First-principles data

adsorbed Al(CH3) on Mo(321) / optB88-vdW//rev-vdW-DF2 (remark: the same calculation in rev-vdW-DF2 missed its lab check) / formation energy relative to Al(s), CH4(g) and H2(g): -1.18 eV
SiH2CH3 on Ni-terminated delta-Ni2Si(100) (axes b < a < c) / r2SCAN+rVV10//rev-vdW-DF2 (remark: the same calculation in rev-vdW-DF2 missed its lab check) / formation energy (gas-phase references: CH4, SiH4, H2): -2.05 eV
HCO adsorbed on Al/Co-terminated CoAl(110) / optB88-vdW//rev-vdW-DF2 (remark: the same calculation in rev-vdW-DF2 missed its lab check) / formation energy (gas-phase references: CH4, H2O, H2): 0.82 eV
a vacancy of Ta in amorphous Ni50Ta50, mean over sites / PBEsol on r2SCAN geometries (remark: not checked against measurements; a learned potential made the glass; only 2 sites gave a value; sites were chosen for an easy hop of the host's atom) / energy to form the vacancy, with the removed Ta atom placed in bulk Ta: 2.34 eV
CFO adsorbed on W(110) / r2SCAN+rVV10//rev-vdW-DF2 (remark: the same calculation in rev-vdW-DF2 missed its lab check) / formation energy ΔEf with respect to gaseous H2O, CH4, HF and H2: 0.74 eV
adsorbed CH3NC(CH3)O on Ru(0001) / RPBE//rev-vdW-DF2 (remark: the same calculation in rev-vdW-DF2 missed its lab check) / formation energy ΔEf with respect to gaseous CH4, NH3, H2O and H2: 3.53 eV
nitrogen-on-oxygen substitutional defect in amorphous indium-gallium-zinc oxide (In:Ga:Zn molar ratio of 2:3:1), site mean, EF set to the CBM, μ values = ½E(N2) and ½E(O2) / DD-PBE0 (remark: a learned potential made the glass; not checked against measurements, and a related check on crystals missed; a single hole may be bound too weakly) / E_f (q = 0): 4.75 eV
SiHF(ads) on NbSi2(10-12) with Si termination / rev-vdW-DF2 (remark: this method missed its lab check; the surface itself rearranges) / formation energy (gas-phase references: HF, SiH4, H2): -1.98 eV
interstitial oxygen in amorphous indium gallium zinc oxide (In:Ga:Zn = 1:4:1), at a site where it rests at charge 0 as a peroxide ion, with O bonded to Ga at 1.91 Å, Zn at 1.94 Å, and O bonded to Ga at 1.86 Å, In at 2.26 Å, Fermi level at the conduction band minimum, against ½O2 / HISS (remark: a learned potential made the glass; not checked against measurements, and a related check on crystals missed; one site in one model) / E_f (q = -2): -2.45 eV
interstitial N2 in amorphous InGaZnO_x (In:Ga:Zn = 2:1:3), average over void-adjacent sites, EF = EC, referenced to gas-phase N2 / HSE06 (relaxed in HSE06) (remark: a learned potential made the glass; not checked against measurements; without dispersion) / E_f (q = 0): 1.81 eV
fluorine interstitial defect in a-In-Zn-O, In/Zn = 2/1, fluoride site at q = -1, F–In bond lengths 2.17 and 2.24 Å, Fermi level at the CBM, referenced to ½F2 / r²SCAN (remark: a learned potential made the glass; not checked against measurements; one site in one model) / E_f (q = -1): -2.40 eV
Ta(NH3)F2/ε-TaN(10-11) (N-terminated surface) / RPBE//rev-vdW-DF2 (remark: the same calculation in rev-vdW-DF2 missed its lab check) / formation energy ΔEf with respect to solid tantalum and gaseous HF, NH3 and H2: -3.85 eV
oxygen interstitial defect in a-Ga-Zn-O, Ga/Zn = 1/2, site of a peroxide dumbbell at defect charge 0, one O lying 1.90 Å from Ga and 2.08 Å from Zn, its partner 1.92 and 1.98 Å from two Zn atoms, Fermi level at EC, half of one O2 molecule as reference / r²SCAN (remark: a learned potential made the glass; not checked against measurements, and a related check on crystals missed; a single hole may be bound too weakly; one site in one model; a lower form of another sort isn't counted) / E_f (q = -1): -0.23 eV
cyclo[CH2CHCHCHCHCH] adsorbed on Si-terminated tetragonal MoSi2(112) / optB88-vdW//rev-vdW-DF2 (remark: the same calculation in rev-vdW-DF2 missed its lab check) / E_form using CH4 gas and H2 gas as references: 5.10 eV
CF3C(O)2CHC(O)O adsorbed on Cu(111) / optB88-vdW//rev-vdW-DF2 (remark: the same calculation in rev-vdW-DF2 missed its lab check) / formation energy ΔEf with respect to gaseous H2O, CH4, HF and H2: 8.18 eV
CH3C(CH)OH(ads) on NiSi2(111) with Si termination / r2SCAN+rVV10//rev-vdW-DF2 (remark: the same calculation in rev-vdW-DF2 missed its lab check) / formation energy (gas-phase references: CH4, H2O, H2): 2.96 eV
O-site F in amorphous In-Ga mixed oxide ([In]:[Ga] = 1:5), O site, originally CN = 3 with r(O–Ga) = 1.85, 1.85, 1.89 Å, EC − EF = 0, w.r.t. ½F2 and ½O2 / HSE (remark: a learned potential made the glass; not checked against measurements; one site in one model; the ion has left its site, so it's more like an interstitial near a neutral vacancy) / E_f (q = -1): 0.80 eV
adsorbed SiF on Ir(211) / RPBE//rev-vdW-DF2 (remark: the same calculation in rev-vdW-DF2 missed its lab check) / formation energy (gas-phase references: HF, SiH4, H2): -3.45 eV
Cl on O's site in amorphous In-Zn oxide (In:Zn = 1:1), at an O site originally bonded to In at 2.10 Å, In at 2.14 Å, In at 2.17 Å, In at 2.18 Å, Fermi level at the conduction band minimum, against ½Cl2 and ½O2 / HISS (remark: a learned potential made the glass; not checked against measurements; one site in one model) / E_f (q = +1): 2.14 eV
Cp adsorbed on Al/Ni-terminated NiAl(110) / optB88-vdW//rev-vdW-DF2 (remark: the same calculation in rev-vdW-DF2 missed its lab check) / E_form using CH4 gas and H2 gas as references: 5.48 eV
Ir(CH3NC(CH3)NCH2) on the Al/Ir-terminated IrAl(110) surface / optB88-vdW//rev-vdW-DF2 (remark: the same calculation in rev-vdW-DF2 missed its lab check) / formation energy ΔEf with respect to solid iridium and gaseous CH4, NH3 and H2: 4.74 eV
interstitial oxygen in amorphous indium gallium zinc oxide (In:Ga:Zn = 3:2:1), at a site where it rests at charge 0 as a peroxide ion, with O bonded to Ga at 1.97 Å, Ga at 2.02 Å, Zn at 2.15 Å, and O bonded to In at 2.18 Å, Zn at 2.24 Å, Fermi level at the conduction band minimum, against ½O2 / r²SCAN (remark: a learned potential made the glass; not checked against measurements, and a related check on crystals missed; one site in one model) / E_f (q = 0): 0.78 eV / E_f (q = -2): -0.11 eV
H_i in the interfacial region of SiO2 on Si(110), 5.2 Å into the amorphous SiO2 from interface 2, bonded to 1 O at charge +1, bonded to 1 Si at charge -1, Fermi level at the VBM of Si, against H2 molecules / HSE (remark: one site in one model; its depth differs with its charge; not checked against measurements) / E_f (q = +1): 0.42 eV / E_f (q = -1): 3.02 eV
interstitial oxygen near the interface between amorphous Al2O3 and the underlying amorphous InGa3Zn2O8, 2.9 Å into the amorphous Al2O3 from interface 2, bonded to 4 Al at charge +2, bonded to 3 Al at charge -2, Fermi level at the VBM of amorphous InGa3Zn2O8, against O2 molecules / HISS (remark: one site in one model; not checked against measurements) / E_f (q = +1): 0.01 eV / E_f (q = 0): 0.98 eV / E_f (q = -1): 3.71 eV / E_f (q = -2): 5.99 eV
Mo(CO)(ads) on Mo5Si3(110) with Si termination / RPBE//rev-vdW-DF2 (remark: the same calculation in rev-vdW-DF2 missed its lab check) / formation energy ΔEf with respect to solid molybdenum and gaseous CH4, H2O and H2: 2.29 eV
self-trapped holes (a peroxide at charge +2) in amorphous In-Ga-Zn oxide (In:Ga:Zn = 5:1:6), on atoms within a few Å of an O site at the top of the valence band, originally bonded to Ga at 1.88 Å, Zn at 2.00 Å, In at 2.15 Å, Zn at 2.17 Å, Fermi level at the conduction band minimum, against the perfect film / DD-PBE0 (remark: a learned potential made the glass; not checked against measurements, and a related check on crystals missed; one site in one model; includes a lasting rearrangement of the glass) / E_f (q = +2): 3.29 eV
N on O's site in amorphous In-Ga oxide (In:Ga = 2:1), at an O site originally bonded to Ga at 1.83 Å, In at 2.03 Å, In at 2.11 Å, Fermi level at the conduction band minimum, against ½N2 and ½O2 / DD-PBE0 (remark: a learned potential made the glass; not checked against measurements, and a related check on crystals missed; a single hole may be bound too weakly; one site in one model) / E_f (q = 0): 4.78 eV
interstitial oxygen in amorphous indium gallium zinc oxide (In:Ga:Zn = 4:1:1), site that forms a peroxide in charge state 0, with one O bonded to Zn at 2.01 Å and In at 2.21 and 2.65 Å and the other to In at 2.20 and 2.26 Å, EF at the CBM, referenced to ½O2 / HSE (remark: a learned potential made the glass; not checked against measurements, and a related check on crystals missed; one site in one model) / E_f (q = -2): -0.36 eV
single Al adatom on the fcc Al (210) surface, larger 180-site slab cell, bulk-terminated surface / r²SCAN (remark: not checked against measurements; this ideal face wouldn't be stable in equilibrium) / formation energy relative to the bulk: -0.03 eV
fluorine-on-oxygen substitutional defect in amorphous indium-gallium-zinc oxide (In:Ga:Zn molar ratio of 5:1:3), O site, original bond lengths 2.10 Å (Zn) and 2.10, 2.12, 2.33 Å (In), Fermi energy at the CBM, relative to ½F2 and ½O2 / HSE (remark: a learned potential made the glass; not checked against measurements; one site in one model) / E_f (q = +1): -1.10 eV
SiIOCH3(ads) on TaSi2(10-12) with Si termination / optB88-vdW//rev-vdW-DF2 (remark: the same calculation in rev-vdW-DF2 missed its lab check; a pose with a barely broken bond is lower; some starts fell apart, so it may be short-lived) / formation energy, gas references CH4, H2O, SiH4, HI and H2: -1.33 eV
O-site N in amorphous In-Zn mixed oxide ([In]:[Zn] = 1:3), site mean, EF set to the CBM, μ values = ½E(N2) and ½E(O2) / DD-PBE0 (remark: a learned potential made the glass; not checked against measurements, and a related check on crystals missed; a single hole may be bound too weakly) / E_f (q = 0): 4.71 eV